Simulation summary

[DFT-PBEsol] PbZnSc₂ (P4/mmm), +1.5% uniaxial strain along [100]: density of states within about 0.2 eV of the Fermi energy = 0.655 states/eV per atom, avg. Fermi velocity v_F = 3.141 10⁵ m/s, strain-induced change in total energy = 0.300 meV per atom, uniaxial tensile stress (negative in compression) = 0.252 GPa
[DFT-PBE] Hg₂TeS (P4/mmm), on the lattice of In2TeS (remark: doubtful): density of states within about 0.2 eV of the Fermi energy = 0.767 states/eV per atom, avg. Fermi velocity v_F = 4.503 10⁵ m/s
[LDA (VWN)] nickel disilicide (Fm3̄m), -2.4% uniaxial strain along [001], other dimensions held: density of states within about 0.2 eV of the Fermi energy = 0.287 states/eV per atom, avg. Fermi velocity v_F = 6.456 10⁵ m/s
[DFT-PBE] Ti₃HfSi₄ (Pm), +3% uniaxial strain along [010], other dimensions held: density of states within about 0.2 eV of the Fermi energy = 0.304 states/eV per atom, strain-induced change in total energy = 10.29 meV per atom, uniaxial tensile stress (negative in compression) = 7.170 GPa
[DFT (LDA)] Pt₂SSe₃ (P3m1): density of states within about 0.2 eV of the Fermi energy = 0.217 states/eV per atom
[WC] RhMo (R3̄m), -1% biaxial strain in the (0001) plane: density of states within about 0.2 eV of the Fermi energy = 0.891 states/eV per atom, avg. Fermi velocity v_F = 6.100 10⁵ m/s
[PBE+D3(BJ)] elemental phosphorus (Cmce), -0.5% biaxial strain in the (010) plane: density of states within about 0.2 eV of the Fermi energy = 0.050 states/eV per atom, strain-induced change in total energy = 0.556 meV per atom, mean in-plane stress σ_∥ (positive = tensile) = -0.878 GPa
[DFT (LDA)] VTi₂S₂Se₄ (P3m1): density of states within about 0.2 eV of the Fermi energy = 0.446 states/eV per atom, degree of spin polarisation around E_F = 6.03 %, maximum site-projected spin moment = 0.626 μB
[GFN1-xTB (tight binding)] BC8 germanium, -1% biaxial strain in the (111) plane: density of states within about 0.2 eV of the Fermi energy = 0.181 states/eV per atom, strain-induced change in total energy = 1.635 meV per atom, mean in-plane stress σ_∥ (positive = tensile) = -1.163 GPa
[DFT-PBE] CuMo₃WTa (R3m): density of states within about 0.2 eV of the Fermi energy = 0.702 states/eV per atom
[DFT-PBEsol] nickel: density of states within about 0.2 eV of the Fermi energy = 1.636 states/eV per atom, avg. Fermi velocity v_F = 2.902 10⁵ m/s, degree of spin polarisation around E_F = -79.11 %, G_H = 107.8 GPa, Young's modulus (Voigt–Reuss–Hill average) = 279.5 GPa, elastic stiffness constant C11 = 316.9 GPa [measured: shear modulus = 80 GPa, Young's modulus = 207 GPa (bulk), C11 = 247 GPa (fcc, 300 K)]
[DFT-PBEsol] Ta3Ge2Si4 (C2), +2% uniaxial strain along [100], other dimensions held: density of states within about 0.2 eV of the Fermi energy = 0.372 states/eV per atom